Computed values

* Fe3Ni3Sb2As (P-6): r2SCAN meta-GGA (remark: not the ground state) V/N 14.8 A^3/atom